Simulation summary

CoPt₃CuNi₃ [C2, no. 5] by DFT (r2SCAN) => net magnetization 0.70 μB/atom
WTa₂Ru₅ [Fmm2, no. 42] by DFT (r2SCAN) => E_f -0.14 eV atom⁻¹
K3Rb2AuO2Te [P-4m2] by OFR2 => average electron effective mass 0.96 m₀
V₆MoSi [Pm3̄, no. 200] by hybrid DFT (HSE06) => computed VBM–CBM gap 0.00 eV
Hf₄Pd₂Ag₅Au [I4mm, no. 107] by MACE-MPA-0 (machine-learned potential) => mean atomic volume 18.3 A^3/atom
AgNi₅Te₈ [I4̄m2, no. 119], neutral Ag on the Te site (next to 4 Ni), simulation box of 28 atoms by DFT (r2SCAN) => average outward breathing displacement of the defect's nearest neighbours 0.151 Å, maximum displacement of a host atom from its unrelaxed position 0.370 Å
Ba₂Cd₂P₂BrCl [Pm, no. 6] by r²SCAN+D3(BJ) => computed VBM–CBM gap 1.66 eV
AgCu4 [P4/nmm], (100) surface, 10.8 Å film by hybrid DFT (HSE06) (remark: doubtful: it includes the strain energy of another functional's geometry) => surface energy per unit area 1.26 J/m^2
Y2TiMnGa2B [Cm] by r²SCAN+rVV10 => density of states within about 0.4 eV of the Fermi energy 0.558 states/eV per atom, spin polarisation of the electronic states near the Fermi level 0.11 %, maximum site-projected spin moment 3.072 Bohr magnetons, mixing energy relative to Y₂Mn₂Ga₂B and Y₂Ti₂Ga₂B in the C2/m structure -100.3 meV atom⁻¹
RuRh₈, film, in (100) orientation,, ≈8-Å-thick layer, film plane {110} in the underlying cubic frame, outermost Rh exchanged for Co by DFT (PBEsol) => spin polarisation of the electronic states near the Fermi level -16.82 %, maximum site-projected spin moment 1.945 Bohr magnetons
AcTlI, neutral vacancy on the I sublattice in a sheet, simulation box of 24 atoms by hybrid DFT (HSE06) (remark: doubtful) => ionization energy 3.70 eV
Ti₂PtSiGe [Pmc2₁, no. 26] by hybrid DFT (HSE06) => mean atomic volume 15.0 A^3/atom
Heusler ZrNi₂Sn, (110) slab, 6.6 Å thin film by hybrid DFT (HSE06) (remark: doubtful: it includes the strain energy of another functional's geometry) => surface energy per unit area 1.70 J/m^2
TaW₃SSe₇ [Pm, no. 6], neutral interstitial Se, simulation box of 24 atoms by r²SCAN+rVV10 (remark: doubtful: the cells may differ in a second way, such as a distortion that only some of them made, so their differences needn't come from the stated change) => density of states within about 0.4 eV of the Fermi energy 0.232 states/eV per atom
1T-Li₂NiO₂, (0001) slab, 14.8 Å thin film by HSE12s => net magnetization 0.40 μB/atom
CoNi₃In₁₂ [Amm2, no. 38] by DFT (r2SCAN) => E_f -0.08 eV atom⁻¹